{"compound": "HfRuSb", "space_group": "No. 216", "system": "r2SCAN structure", "method": "HSE06 + Boltzmann transport with a constant relaxation time", "remark": "the same calculation in r2SCAN missed its lab check on Hall coefficients for a constant mean free path", "ordinary weak-field Hall coefficient at 295 K (negative if electron-like) [×10⁻¹⁰ m³/C]": 2.37}
{"compound": "HfCuGa", "space_group": "P63/mmc", "system": "r2SCAN structure", "method": "HSE06 + Boltzmann transport with a constant relaxation time", "remark": "the same calculation in r2SCAN missed its lab check on Hall coefficients for a constant mean free path; the lattice has imaginary phonons at 295 K in one or more functionals", "ordinary weak-field Hall coefficient at 295 K (negative if electron-like) (field along a) [×10⁻¹⁰ m³/C]": -0.164, "ordinary weak-field Hall coefficient at 295 K (negative if electron-like) (field along c) [×10⁻¹⁰ m³/C]": 5.17, "ordinary weak-field Hall coefficient at 295 K (negative if electron-like) (averaged over directions) [×10⁻¹⁰ m³/C]": 1.61}
{"compound": "Hg", "space_group": "Im-3m", "system": "r2SCAN structure", "method": "r²SCAN + Boltzmann transport with a constant relaxation time", "remark": "this method missed its lab check on Hall coefficients for a constant mean free path; the lattice has imaginary phonons at 295 K in one or more functionals", "ordinary weak-field Hall coefficient at 295 K (negative if electron-like) [×10⁻¹⁰ m³/C]": -6.08}
{"compound": "L10 AlTi", "method": "RPBE + Boltzmann transport with electron-phonon scattering", "remark": "the same calculation in r2SCAN missed its lab check on Hall coefficients for a constant mean free path", "ordinary weak-field Hall coefficient at 295 K (negative if electron-like) (field along a) [×10⁻¹⁰ m³/C]": -1.31, "ordinary weak-field Hall coefficient at 295 K (negative if electron-like) (field along c) [×10⁻¹⁰ m³/C]": -0.250, "ordinary weak-field Hall coefficient at 295 K (negative if electron-like) (averaged over directions) [×10⁻¹⁰ m³/C]": -0.954, "phonon-limited Hall mobility at 295 K (from the means over directions) [cm²/(V s)]": 4.9}
{"compound": "I2La2P", "space_group": "No. 164", "system": "r2SCAN structure", "method": "LAK + Boltzmann transport with a constant relaxation time", "remark": "the same calculation in r2SCAN missed its lab check on Hall coefficients for a constant mean free path; without dispersion, so weakly bound layers or chains may lie too far apart; so anisotropic that a polycrystal's value can lie far from the mean; numerically unsure, as it hardly conducts in one direction", "ordinary weak-field Hall coefficient at 295 K (negative if electron-like) (field along a) [×10⁻¹⁰ m³/C]": -3.61, "ordinary weak-field Hall coefficient at 295 K (negative if electron-like) (field along c) [×10⁻¹⁰ m³/C]": -8.50, "ordinary weak-field Hall coefficient at 295 K (negative if electron-like) (averaged over directions) [×10⁻¹⁰ m³/C]": -5.24}
{"compound": "YRh2B2C", "space_group": "I4/mmm", "system": "r2SCAN structure", "method": "r²SCAN + Boltzmann transport with a constant mean free path", "remark": "this method missed its lab check", "ordinary weak-field Hall coefficient at 295 K (negative if electron-like) (field along a) [×10⁻¹⁰ m³/C]": 2.39, "ordinary weak-field Hall coefficient at 295 K (negative if electron-like) (field along c) [×10⁻¹⁰ m³/C]": 3.11, "ordinary weak-field Hall coefficient at 295 K (negative if electron-like) (averaged over directions) [×10⁻¹⁰ m³/C]": 2.63}
{"compound": "Ca5Pt3", "space_group": "No. 140", "system": "r2SCAN structure", "method": "r²SCAN with spin–orbit coupling + Boltzmann transport with a constant relaxation time", "remark": "the same calculation in r2SCAN missed its lab check on Hall coefficients for a constant mean free path", "ordinary weak-field Hall coefficient at 295 K (negative if electron-like) (field along a) [×10⁻¹⁰ m³/C]": 5.31, "ordinary weak-field Hall coefficient at 295 K (negative if electron-like) (field along c) [×10⁻¹⁰ m³/C]": 10.7, "ordinary weak-field Hall coefficient at 295 K (negative if electron-like) (averaged over directions) [×10⁻¹⁰ m³/C]": 7.12}
{"compound": "B2 AgMg", "system": "r2SCAN structure", "method": "HSE06 + Boltzmann transport with a constant relaxation time", "remark": "the same calculation in r2SCAN missed its lab check on Hall coefficients for a constant mean free path", "ordinary weak-field Hall coefficient at 295 K (negative if electron-like) [×10⁻¹⁰ m³/C]": -0.075}
{"compound": "Ni5Ga3", "space_group": "Cmmm", "system": "r2SCAN structure, axes c < a < b", "method": "r²SCAN with spin–orbit coupling + Boltzmann transport with a constant mean free path", "remark": "the same calculation in r2SCAN missed its lab check; a component's sign depends on the scattering that is assumed", "ordinary weak-field Hall coefficient at 295 K (negative if electron-like) (field along a) [×10⁻¹⁰ m³/C]": -2.26, "ordinary weak-field Hall coefficient at 295 K (negative if electron-like) (field along b) [×10⁻¹⁰ m³/C]": -3.35, "ordinary weak-field Hall coefficient at 295 K (negative if electron-like) (field along c) [×10⁻¹⁰ m³/C]": -0.547, "ordinary weak-field Hall coefficient at 295 K (negative if electron-like) (averaged over directions) [×10⁻¹⁰ m³/C]": -2.05}
{"compound": "YAu2", "space_group": "I4/mmm", "system": "r2SCAN structure", "method": "LAK + Boltzmann transport with a constant mean free path", "remark": "the same calculation in r2SCAN missed its lab check; the mean Hall coefficient's sign depends on the scattering that is assumed", "ordinary weak-field Hall coefficient at 295 K (negative if electron-like) (field along a) [×10⁻¹⁰ m³/C]": -1.53, "ordinary weak-field Hall coefficient at 295 K (negative if electron-like) (field along c) [×10⁻¹⁰ m³/C]": 1.92, "ordinary weak-field Hall coefficient at 295 K (negative if electron-like) (averaged over directions) [×10⁻¹⁰ m³/C]": -0.378}
{"compound": "Lu3Ge4", "space_group": "Cmcm", "system": "r2SCAN structure, axes a < b < c", "method": "PBEsol + Boltzmann transport with a constant mean free path", "remark": "the same calculation in r2SCAN missed its lab check", "ordinary weak-field Hall coefficient at 295 K (negative if electron-like) (field along a) [×10⁻¹⁰ m³/C]": 0.943, "ordinary weak-field Hall coefficient at 295 K (negative if electron-like) (field along b) [×10⁻¹⁰ m³/C]": 9.41, "ordinary weak-field Hall coefficient at 295 K (negative if electron-like) (field along c) [×10⁻¹⁰ m³/C]": 5.57, "ordinary weak-field Hall coefficient at 295 K (negative if electron-like) (averaged over directions) [×10⁻¹⁰ m³/C]": 5.31}
{"compound": "filled beta-Mn-type Mo3NPd2", "system": "r2SCAN structure", "method": "PBEsol + Boltzmann transport with a constant relaxation time", "remark": "the same calculation in r2SCAN missed its lab check on Hall coefficients for a constant mean free path; the mean Hall coefficient's sign depends on the scattering that is assumed", "ordinary weak-field Hall coefficient at 295 K (negative if electron-like) [×10⁻¹⁰ m³/C]": -4.30}
{"compound": "alpha-ThSi2-type LaSi2", "system": "r2SCAN structure", "method": "LAK + Boltzmann transport with a constant mean free path", "remark": "the same calculation in r2SCAN missed its lab check", "ordinary weak-field Hall coefficient at 295 K (negative if electron-like) (field along a) [×10⁻¹⁰ m³/C]": -2.41, "ordinary weak-field Hall coefficient at 295 K (negative if electron-like) (field along c) [×10⁻¹⁰ m³/C]": 2.07, "ordinary weak-field Hall coefficient at 295 K (negative if electron-like) (averaged over directions) [×10⁻¹⁰ m³/C]": -0.916}
{"compound": "AuCd3", "space_group": "No. 185", "system": "r2SCAN structure", "method": "r²SCAN with spin–orbit coupling + Boltzmann transport with a constant relaxation time", "remark": "the same calculation in r2SCAN missed its lab check on Hall coefficients for a constant mean free path", "ordinary weak-field Hall coefficient at 295 K (negative if electron-like) (field along a) [×10⁻¹⁰ m³/C]": 1.55, "ordinary weak-field Hall coefficient at 295 K (negative if electron-like) (field along c) [×10⁻¹⁰ m³/C]": 0.450, "ordinary weak-field Hall coefficient at 295 K (negative if electron-like) (averaged over directions) [×10⁻¹⁰ m³/C]": 1.18}
{"compound": "AuH3Ti3", "space_group": "No. 223", "system": "r2SCAN structure", "method": "r²SCAN + Boltzmann transport with a constant relaxation time", "remark": "this method missed its lab check on Hall coefficients for a constant mean free path", "ordinary weak-field Hall coefficient at 295 K (negative if electron-like) [×10⁻¹⁰ m³/C]": 7.43}
{"compound": "alpha-Bi2Pt", "system": "r2SCAN structure, axes a < b < c", "method": "LAK + Boltzmann transport with a constant mean free path", "remark": "the same calculation in r2SCAN missed its lab check; without dispersion, so weakly bound layers or chains may lie too far apart", "ordinary weak-field Hall coefficient at 295 K (negative if electron-like) (field along a) [×10⁻¹⁰ m³/C]": -5.75, "ordinary weak-field Hall coefficient at 295 K (negative if electron-like) (field along b) [×10⁻¹⁰ m³/C]": -12.1, "ordinary weak-field Hall coefficient at 295 K (negative if electron-like) (field along c) [×10⁻¹⁰ m³/C]": -10.1, "ordinary weak-field Hall coefficient at 295 K (negative if electron-like) (averaged over directions) [×10⁻¹⁰ m³/C]": -9.33}
{"compound": "Y3AlC3", "space_group": "Pmma", "system": "r2SCAN structure, axes b < a < c", "method": "LAK + Boltzmann transport with a constant mean free path", "remark": "the same calculation in r2SCAN missed its lab check; without dispersion, so weakly bound layers or chains may lie too far apart; the mean Hall coefficient's sign depends on the scattering that is assumed; so anisotropic that a polycrystal's value can lie far from the mean", "ordinary weak-field Hall coefficient at 295 K (negative if electron-like) (field along a) [×10⁻¹⁰ m³/C]": 4.15, "ordinary weak-field Hall coefficient at 295 K (negative if electron-like) (field along b) [×10⁻¹⁰ m³/C]": -0.331, "ordinary weak-field Hall coefficient at 295 K (negative if electron-like) (field along c) [×10⁻¹⁰ m³/C]": -0.453, "ordinary weak-field Hall coefficient at 295 K (negative if electron-like) (averaged over directions) [×10⁻¹⁰ m³/C]": 1.12}
{"compound": "Au5InK3", "space_group": "No. 74", "system": "r2SCAN structure, axes a < c < b", "method": "LAK + Boltzmann transport with a constant relaxation time", "remark": "the same calculation in r2SCAN missed its lab check on Hall coefficients for a constant mean free path", "ordinary weak-field Hall coefficient at 295 K (negative if electron-like) (field along a) [×10⁻¹⁰ m³/C]": -15.2, "ordinary weak-field Hall coefficient at 295 K (negative if electron-like) (field along b) [×10⁻¹⁰ m³/C]": -8.40, "ordinary weak-field Hall coefficient at 295 K (negative if electron-like) (field along c) [×10⁻¹⁰ m³/C]": -0.253, "ordinary weak-field Hall coefficient at 295 K (negative if electron-like) (averaged over directions) [×10⁻¹⁰ m³/C]": -7.94}
{"compound": "IrSiTi", "space_group": "No. 62", "system": "r2SCAN structure, axes b < a < c", "method": "HSE06 + Boltzmann transport with a constant relaxation time", "remark": "the same calculation in r2SCAN missed its lab check on Hall coefficients for a constant mean free path; a component's sign depends on the scattering that is assumed", "ordinary weak-field Hall coefficient at 295 K (negative if electron-like) (field along a) [×10⁻¹⁰ m³/C]": -0.729, "ordinary weak-field Hall coefficient at 295 K (negative if electron-like) (field along b) [×10⁻¹⁰ m³/C]": -1.98, "ordinary weak-field Hall coefficient at 295 K (negative if electron-like) (field along c) [×10⁻¹⁰ m³/C]": -1.50, "ordinary weak-field Hall coefficient at 295 K (negative if electron-like) (averaged over directions) [×10⁻¹⁰ m³/C]": -1.40}
{"compound": "InNTi2 MAX phase", "system": "r2SCAN structure", "method": "LAK + Boltzmann transport with a constant mean free path", "remark": "the same calculation in r2SCAN missed its lab check", "ordinary weak-field Hall coefficient at 295 K (negative if electron-like) (field along a) [×10⁻¹⁰ m³/C]": -2.03, "ordinary weak-field Hall coefficient at 295 K (negative if electron-like) (field along c) [×10⁻¹⁰ m³/C]": -3.58, "ordinary weak-field Hall coefficient at 295 K (negative if electron-like) (averaged over directions) [×10⁻¹⁰ m³/C]": -2.55}
{"compound": "LaRhIn5", "space_group": "P4/mmm", "system": "r2SCAN structure", "method": "PBEsol + Boltzmann transport with a constant relaxation time", "remark": "the same calculation in r2SCAN missed its lab check on Hall coefficients for a constant mean free path", "ordinary weak-field Hall coefficient at 295 K (negative if electron-like) (field along a) [×10⁻¹⁰ m³/C]": 0.854, "ordinary weak-field Hall coefficient at 295 K (negative if electron-like) (field along c) [×10⁻¹⁰ m³/C]": -3.70, "ordinary weak-field Hall coefficient at 295 K (negative if electron-like) (averaged over directions) [×10⁻¹⁰ m³/C]": -0.664}
{"compound": "LaNiZn", "space_group": "No. 189", "system": "r2SCAN structure", "method": "r²SCAN with spin–orbit coupling + Boltzmann transport with a constant relaxation time", "remark": "the same calculation in r2SCAN missed its lab check on Hall coefficients for a constant mean free path", "ordinary weak-field Hall coefficient at 295 K (negative if electron-like) (field along a) [×10⁻¹⁰ m³/C]": -2.28, "ordinary weak-field Hall coefficient at 295 K (negative if electron-like) (field along c) [×10⁻¹⁰ m³/C]": 1.65, "ordinary weak-field Hall coefficient at 295 K (negative if electron-like) (averaged over directions) [×10⁻¹⁰ m³/C]": -0.967}
{"compound": "CuSnZr", "space_group": "No. 62", "system": "r2SCAN structure, axes b < a < c", "method": "r²SCAN + Boltzmann transport with a constant relaxation time", "remark": "this method missed its lab check on Hall coefficients for a constant mean free path; so anisotropic that a polycrystal's value can lie far from the mean", "ordinary weak-field Hall coefficient at 295 K (negative if electron-like) (field along a) [×10⁻¹⁰ m³/C]": 16.6, "ordinary weak-field Hall coefficient at 295 K (negative if electron-like) (field along b) [×10⁻¹⁰ m³/C]": 3.48, "ordinary weak-field Hall coefficient at 295 K (negative if electron-like) (field along c) [×10⁻¹⁰ m³/C]": -1.04, "ordinary weak-field Hall coefficient at 295 K (negative if electron-like) (averaged over directions) [×10⁻¹⁰ m³/C]": 6.34}
{"compound": "Os2Al3", "space_group": "I4/mmm", "system": "r2SCAN structure", "method": "HSE06 + Boltzmann transport with a constant relaxation time", "remark": "the same calculation in r2SCAN missed its lab check on Hall coefficients for a constant mean free path; so anisotropic that a polycrystal's value can lie far from the mean", "ordinary weak-field Hall coefficient at 295 K (negative if electron-like) (field along a) [×10⁻¹⁰ m³/C]": 2.64, "ordinary weak-field Hall coefficient at 295 K (negative if electron-like) (field along c) [×10⁻¹⁰ m³/C]": 4.87, "ordinary weak-field Hall coefficient at 295 K (negative if electron-like) (averaged over directions) [×10⁻¹⁰ m³/C]": 3.39}
{"compound": "Y2MgCu2", "space_group": "P4/mbm", "system": "r2SCAN structure", "method": "r²SCAN with spin–orbit coupling + Boltzmann transport with a constant relaxation time", "remark": "the same calculation in r2SCAN missed its lab check on Hall coefficients for a constant mean free path; the mean Hall coefficient's sign depends on the scattering that is assumed", "ordinary weak-field Hall coefficient at 295 K (negative if electron-like) (field along a) [×10⁻¹⁰ m³/C]": 0.666, "ordinary weak-field Hall coefficient at 295 K (negative if electron-like) (field along c) [×10⁻¹⁰ m³/C]": 0.940, "ordinary weak-field Hall coefficient at 295 K (negative if electron-like) (averaged over directions) [×10⁻¹⁰ m³/C]": 0.757}
{"compound": "C11b PdZr2", "system": "r2SCAN structure", "method": "r²SCAN + Boltzmann transport with a constant mean free path", "remark": "this method missed its lab check", "ordinary weak-field Hall coefficient at 295 K (negative if electron-like) (field along a) [×10⁻¹⁰ m³/C]": 2.41, "ordinary weak-field Hall coefficient at 295 K (negative if electron-like) (field along c) [×10⁻¹⁰ m³/C]": -0.725, "ordinary weak-field Hall coefficient at 295 K (negative if electron-like) (averaged over directions) [×10⁻¹⁰ m³/C]": 1.37}
{"compound": "InLi2", "space_group": "No. 63", "system": "r2SCAN structure, axes c < a < b", "method": "PBEsol + Boltzmann transport with a constant mean free path", "remark": "the same calculation in r2SCAN missed its lab check", "ordinary weak-field Hall coefficient at 295 K (negative if electron-like) (field along a) [×10⁻¹⁰ m³/C]": 3.60, "ordinary weak-field Hall coefficient at 295 K (negative if electron-like) (field along b) [×10⁻¹⁰ m³/C]": 2.25, "ordinary weak-field Hall coefficient at 295 K (negative if electron-like) (field along c) [×10⁻¹⁰ m³/C]": 1.70, "ordinary weak-field Hall coefficient at 295 K (negative if electron-like) (averaged over directions) [×10⁻¹⁰ m³/C]": 2.52}
{"compound": "Bi2LaLi", "space_group": "No. 129", "system": "r2SCAN structure", "method": "LAK + Boltzmann transport with a constant mean free path", "remark": "the same calculation in r2SCAN missed its lab check; without dispersion, so weakly bound layers or chains may lie too far apart; so anisotropic that a polycrystal's value can lie far from the mean", "ordinary weak-field Hall coefficient at 295 K (negative if electron-like) (field along a) [×10⁻¹⁰ m³/C]": 1.40, "ordinary weak-field Hall coefficient at 295 K (negative if electron-like) (field along c) [×10⁻¹⁰ m³/C]": 5.76, "ordinary weak-field Hall coefficient at 295 K (negative if electron-like) (averaged over directions) [×10⁻¹⁰ m³/C]": 2.85}
{"compound": "In3Te4", "space_group": "No. 166", "system": "r2SCAN structure", "method": "PBEsol + Boltzmann transport with a constant mean free path", "remark": "the same calculation in r2SCAN missed its lab check; without dispersion, so weakly bound layers or chains may lie too far apart; so anisotropic that a polycrystal's value can lie far from the mean", "ordinary weak-field Hall coefficient at 295 K (negative if electron-like) (field along a) [×10⁻¹⁰ m³/C]": -28.3, "ordinary weak-field Hall coefficient at 295 K (negative if electron-like) (field along c) [×10⁻¹⁰ m³/C]": -14.6, "ordinary weak-field Hall coefficient at 295 K (negative if electron-like) (averaged over directions) [×10⁻¹⁰ m³/C]": -23.7}
{"compound": "rock-salt ScP", "space_group": "Fm-3m", "system": "r2SCAN structure", "method": "LAK + Boltzmann transport with a constant relaxation time", "remark": "the same calculation in r2SCAN missed its lab check on Hall coefficients for a constant mean free path; the mean Hall coefficient's sign depends on the scattering that is assumed", "ordinary weak-field Hall coefficient at 295 K (negative if electron-like) [×10⁻¹⁰ m³/C]": 1.54}
{"compound": "Mo2NiB2", "space_group": "Immm", "system": "axes a < b < c", "method": "r²SCAN + Boltzmann transport with electron-phonon scattering", "remark": "this method missed its lab check on Hall coefficients for a constant mean free path; may not be converged", "ordinary weak-field Hall coefficient at 295 K (negative if electron-like) (field along a) [×10⁻¹⁰ m³/C]": 8.10, "ordinary weak-field Hall coefficient at 295 K (negative if electron-like) (field along b) [×10⁻¹⁰ m³/C]": -4.69, "ordinary weak-field Hall coefficient at 295 K (negative if electron-like) (field along c) [×10⁻¹⁰ m³/C]": 4.96, "ordinary weak-field Hall coefficient at 295 K (negative if electron-like) (averaged over directions) [×10⁻¹⁰ m³/C]": 2.79, "phonon-limited Hall mobility at 295 K (from the means over directions) [cm²/(V s)]": 12}
{"compound": "skutterudite P3Rh", "system": "r2SCAN structure", "method": "PBEsol + Boltzmann transport with a constant relaxation time", "remark": "the same calculation in r2SCAN missed its lab check on Hall coefficients for a constant mean free path; its Fermi surface is small, so slight doping could change this greatly; the mean Hall coefficient's sign depends on the scattering that is assumed", "ordinary weak-field Hall coefficient at 295 K (negative if electron-like) [×10⁻¹⁰ m³/C]": 200}